Computed values

α-TiCr2, substitutional manganese impurity at the titanium site, 1 in 8 by LDA -> DOS near EF (about ±0.4 eV) 0.855 states/eV per atom, spin polarisation near the Fermi level 1.90 %, total magnetization of the cell 0.213 μ_B, maximum local spin moment 0.264 μ_B
MgY5Sc4 (space group #123) by MACE-MPA-0 (machine-learned potential) -> elastic stiffness coefficient c44 36.30 GPa, Poisson's ratio from the Hill-averaged bulk and shear moduli 0.279, longitudinal sound speed in the polycrystalline material 4.345 km/s, vt (polycrystal) 2.405 km/s, Debye temperature ΘD from the average sound velocity 261.2 K
KTaO3 (space group #221), substitutional lithium impurity at the tantalum site, 1 in 8 by LDA (remark: doubtful: it includes the strain energy of another functional's geometry) -> energy of substitution 13.07 eV
In6AlSb7 (space group #8) by r²SCAN -> unit-cell parameter a 7.960 angstrom, unit cell dimension b 4.596 angstrom, c lattice constant 26.41 angstrom
Ga5AlAs4Sb2 (space group #156) by optPBE-vdW -> calculated highest occupied to lowest unoccupied eigenvalue gap 0.000 eV
PbSnS2(100) slab (space group #59), 8.2 Å film by vdW-DF-cx -> ionization potential 4.58 eV
YCu4P2 (space group #136) by GGA-PBEsol -> lowest ω_opt(Γ) (< 0 if imaginary) 96.34 1/cm
In2Al3Sb5 (space group I-4m2) by AM05 -> hole effective mass (harmonic mean over directions) 0.111 m0
YOs3B2 (space group #191) by HSE -> DOS near EF (about ±0.4 eV) 0.484 states/eV per atom
LuIrAl (space group P-62m), (10-10) surface, 12.0 Å film by r²SCAN+SOC (remark: doubtful: it includes the strain energy of another functional's geometry) -> surface energy per unit area 1.77 J m-2
cubic TiAl3, substitutional lead impurity at the titanium site, 25% Pb by GGA-PBEsol -> DOS near EF (about ±0.4 eV) 0.501 states/eV per atom
La2Ir5Ni5 (space group #47), substitutional platinum impurity at the iridium site (next to 4 Ir and 4 Ni), 1 in 10 by PET-OMat-S (machine-learned potential) -> energy of substitution -0.41 eV